{"compound": "Ti2TeSe6", "system": "vanadium substitutional on tellurium in a sheet, 1 in 5", "method": "DFT-HSE06", "remark": "doubtful: it includes the strain energy of another functional's geometry", "ΔE_sub [eV]": -2.81}
{"compound": "CaNi3Si2", "space_group": "No. 191", "system": "germanium substitutional on silicon, 1 in 12", "method": "DFT-HSE06", "ΔE_sub [eV]": 0.40}
{"compound": "Ca9Sn3O2", "space_group": "No. 164", "system": "gallium substitutional on tin (site 2 of 2), 1 in 6", "method": "DFT-r2SCAN", "ΔE_sub [eV]": 1.52}
{"compound": "LiB6C", "space_group": "Amm2", "system": "Be substituting for Li, 1 in 8", "method": "DFT (LDA)", "remark": "doubtful: it includes the strain energy of another functional's geometry", "ΔE_sub [eV]": 2.31}
{"compound": "MnZnGa2", "space_group": "P4/mmm", "system": "Mg substituting for Mn, 1 in 8", "method": "DFT-r2SCAN", "remark": "doubtful: it includes the strain energy of another functional's geometry", "ΔE_sub [eV]": 0.49}
{"compound": "Sc2S3", "space_group": "No. 70", "system": "tin substitutional on scandium (site 2 of 2), 1 in 16", "method": "DFT-PBEsol", "ΔE_sub [eV]": 4.47}
{"compound": "Sc2GaAlN4", "space_group": "No. 10", "system": "indium substitutional on aluminum, 1 in 4", "method": "DFT-PBEsol", "ΔE_sub [eV]": 3.39}
{"compound": "InTe", "space_group": "Fm-3m", "system": "Bi substituting for In, 1 in 16", "method": "DFT-HSE06", "remark": "doubtful", "ΔE_sub [eV]": 0.57}
{"compound": "L12 Pt3In", "space_group": "Pm-3m", "system": "Sb substituting for Pt, 1 in 24", "method": "OFR2", "remark": "doubtful: it includes the strain energy of another functional's geometry", "ΔE_sub [eV]": 0.01}
{"compound": "Ge5Si7", "space_group": "Pm", "system": "Sb substituting for Ge (site 1 of 5), 1 in 10", "method": "DFT-HSE06", "remark": "doubtful: it includes the strain energy of another functional's geometry", "ΔE_sub [eV]": 1.19}
{"compound": "CsSr2Nb3O10", "space_group": "P4/mmm", "system": "Ir substituting for Nb (6-fold site), 1 in 6", "method": "r2SCAN+D3(BJ)-ATM", "ΔE_sub [eV]": 7.67}
{"compound": "Cu2HgSnTe4", "space_group": "I-42m", "system": "Rh substituting for Sn, 1 in 4", "method": "MS0", "remark": "doubtful: it includes the strain energy of another functional's geometry", "ΔE_sub [eV]": 0.59}
{"compound": "RbCl", "space_group": "No. 160", "system": "bromine substitutional on chlorine (site 2 of 2), 1 in 14", "method": "DFT-r2SCAN", "ΔE_sub [eV]": 0.34}
{"compound": "HCuOF", "space_group": "P21/c", "system": "Ag substituting for Cu, 1 in 8", "method": "SevenNet-0 (machine-learned potential)", "ΔE_sub [eV]": 0.99}
{"compound": "pyrite-type SiN2", "system": "boron substitutional on nitrogen, 1 in 16", "method": "DFT-PBEsol", "remark": "doubtful: two programs disagree under PBEsol", "ΔE_sub [eV]": 4.17}
{"compound": "Sc12ZrIn3", "space_group": "No. 123", "system": "gallium substitutional on indium (site 2 of 2), 1 in 6", "method": "DFT-HSE06", "ΔE_sub [eV]": 0.13}
{"compound": "Co2Pd3Ni3", "space_group": "No. 8", "system": "platinum substitutional on palladium (next to 2 Co, 5 Ni and 5 Pd), 1 in 9", "method": "DFT-PBEsol", "ΔE_sub [eV]": -0.21}
{"compound": "HfTaSe3Te", "space_group": "No. 156", "system": "iodine substitutional on tellurium, 1 in 4", "method": "MACE-MPA-0 (machine-learned potential)", "remark": "doubtful: it includes the strain energy of another functional's geometry", "ΔE_sub [eV]": -0.85}
{"compound": "CdC4N2H4Cl2", "space_group": "No. 12", "system": "bromine substitutional on chlorine, 1 in 4", "method": "PET-OMat-S (machine-learned potential)", "ΔE_sub [eV]": 0.43}
{"compound": "BaCaCuBiO5", "space_group": "No. 99", "system": "nitrogen substitutional on oxygen (4-fold site), 1 in 20", "method": "DFT-r2SCAN", "ΔE_sub [eV]": 3.93}
{"compound": "In5Al2Sb7", "space_group": "No. 8", "system": "tin substitutional on indium (site 1 of 5), 1 in 15", "method": "DFT (LDA)", "remark": "doubtful: it includes the strain energy of another functional's geometry", "ΔE_sub [eV]": 0.74}
{"compound": "MgHgSi2As4", "space_group": "No. 82", "system": "tellurium substitutional on arsenic, 1 in 20", "method": "PBEsol+D3(BJ)", "remark": "doubtful: it includes the strain energy of another functional's geometry", "ΔE_sub [eV]": 0.97}
{"compound": "W3Al", "space_group": "No. 223", "system": "cadmium substitutional on aluminum, 1 in 8", "method": "MACE-MPA-0 (machine-learned potential)", "ΔE_sub [eV]": 2.63}
{"compound": "BaZrO3", "space_group": "No. 140", "system": "strontium substitutional on barium, 1 in 8", "method": "vdW-DF3-opt1", "remark": "doubtful: it includes the strain energy of another functional's geometry", "ΔE_sub [eV]": 0.17}